| crystal | space group | case | theory | remark | result |
|---|---|---|---|---|---|
| Lu1 O6 Sc2 Sn3 | #12 | - | PBEsol | - | formation energy from the elements -2.5 eV per atom |
| Mg2 Sn1 Te4 Tl2 | #12 | - | PET-OMat-S (machine-learned potential) | - | formation energy from the elements -0.5 eV per atom |
| Ga3 Ge2 O14 Sb1 Sr3 | #150 | - | HSE06 | - | volume per atom 14 Å³/atom |
| Ag1 Mg6 Zn1 | #139 | - | r²SCAN | - | volume per atom 20 Å³/atom |
| CdSiN2 | I-42d | -1.2% biaxial strain in the (001) plane | LDA | - | low-frequency dielectric constant 11 |
| In3 Sn1 Zn2 | #123 | - | r2SCAN+SOC | - | volume per atom 22 Å³/atom |
| S3 Sr1 | #113 | - | HSE06 | - | volume per atom 23 Å³/atom |
| K2AlGaS4 | C2 | - | AK13 | - | mean electronic dielectric constant ε∞ 2.987; mean long-wavelength refractive index 1.728 |
| Cu1 Li1 Na1 P1 S4 | #82 | (001)-plane biaxial strain: +1.6%, cell clamped out of plane | r²SCAN | - | softest optical mode frequency at q = 0 (negative if unstable) 75.61 cm^-1; mean electronic dielectric constant ε∞ 4.998; mean long-wavelength refractive index 2.236; optical birefringence (extraordinary minus ordinary) 0.004 |
| Mo1 Ta4 | #166 | under uniaxial strain of +1.5% in the [11-20] direction | EAM (force field) | without LO-TO splitting | ω_max(Γ) 186 cm^-1 |
| Cd1 Sc1 Se2 | #123 | - | PET-OMat-S (machine-learned potential) | - | softest optical mode frequency at q = 0 (negative if unstable) 33.62 cm^-1 |
| As2 Cs1 H2 Rb1 | #8 | - | r²SCAN | - | calculated energy gap 0.7 eV |
| La2RhGe | Amm2 | - | HSE06 | - | softest optical mode frequency at q = 0 (negative if unstable) 53.35 cm^-1 |
| Hf4 Ti1 | #166 | - | LDA | - | near-Fermi-level density of states (DOS, window half-width ≈ 0.2 eV) 1.815 states/eV per atom; largest atomic spin magnetic moment 0.000 μB |
| B2 N1 P1 | #156 | - | PBEsol | - | K0 221 GPa |
| Zr2N | I41/amd | - | rev-vdW-DF2 | - | volume per atom 16 Å³/atom |